First-principles data

| Formula | Symmetry | System | Method | Remark | Net spin moment of the cell [μB] | Largest spin moment on one atom [μB] |
|---|---|---|---|---|---|---|
| trisodium orthovanadate | I4̄2m | neutral H interstitial, +2.4% biaxial strain in the (001) plane, 32-atom supercell | DFT-PBEsol | - | 1 | 0.507 |
| Mg₃CdZn₂O₆ | P3m1 | neutral Zn monovacancy (site 2 of 2), simulation box of 36 atoms | DFT-PBEsol | doubtful: the moment doesn't fit the electron count, so bands are partly filled on this k-mesh | 1.539 | 0.303 |
| alpha-titanous chloride | - | substitutional Cd impurity at the Ti site, 12.5% Cd doping | PBE+D3(BJ) | - | 6 | 0.755 |
| MnZnS₂ | P3m1 | substitutional Sn impurity at the Mn site, sublattice concentration 1/9 | DFT-PBEsol | not the ground state | 40 | 4.196 |
| chalcopyrite BeSiAs₂ | - | substitutional S impurity at the As site, sublattice concentration 1/16 | DFT-PBEsol | doubtful | 0.302 | 0.020 |
| BeF2 | P6222 | Cu substituting for Be, 1 in 9 | LDA+U | - | 1 | 0.812 |
| chalcopyrite zinc germanium diarsenide | I4̄2d | neutral As monovacancy, simulation box of 32 atoms | DFT (LDA) | doubtful | 0.000 | 0.000 |
| calcium indium oxide | I4₁/amd | substitutional Ag impurity at the Ca site, sublattice concentration 1/4 | DFT-PBE | - | 1 | 0.327 |
| willemite-II trisilicon tetranitride | I4̄3d | substitutional O impurity at the N site, sublattice concentration 1/16 | DFT-PBE | doubtful | 0.191 | 0.012 |
| ordered Al₀.₅Ga₀.₅PSe₄ | C2 | substitutional Cl impurity at the Se site (site 3 of 4), 12.5% Cl doping | DFT-PBEsol | - | 1 | 0.135 |
| InGa2Al3N6 | P3m1 | Mg substituting for Al (site 1 of 3), 11.1% Mg | DFT-PBEsol | doubtful | 0.001 | 0.000 |
| GeSi₂ | P3m1 | substitutional P impurity at the Si site (next to 4 Si), sublattice concentration 1/16 | DFT (LDA) | doubtful: the moment doesn't fit the electron count, so bands are partly filled on this k-mesh | 0.553 | 0.029 |
| Y3Sc4N7 | R3m | C substituting for N (site 4 of 7), 4.76% C | DFT-r2SCAN | doubtful | 0.280 | 0.075 |
| Te₂GeO₆ | P2₁/c | substitutional F impurity at the O site (site 1 of 3), 4.17% F doping | PBE+D3 | - | 1 | 0.830 |
| ordered Mg₀.₇₅Zn₀.₂₅O | R3̄m | neutral Mg monovacancy (site 1 of 2), simulation box of 32 atoms | DFT (LDA) | doubtful: the moment doesn't fit the electron count, so bands are partly filled on this k-mesh | 1.698 | 0.162 |
| Sb3GaSe4Te2 | - | Br substituting for Se (site 1 of 4) in a sheet, 1 in 8 | DFT-HSE06 | doubtful | 0.000 | 0.052 |